With r²SCAN+rVV10, we obtain for Ga-substituted Pbca ZrO2 (antipolar orthorhombic), Ga/(all cations) = 6.25%, compensating O vacancy site fraction = 1.56% (+2% biaxial strain relative to the polar phase's (001) plane, lowest-energy orientation for this phase, one Zr30Ga2O63 SQS cell) a Ga effective coordination number of 4.8, a mean bond length at Ga sites of 1.987 Å, a Zr effective coordination number of 6.7, a mean bond length at Zr sites of 2.157 Å, an O effective coordination number of 3.3 and a mean bond length at O sites of 2.144 Å.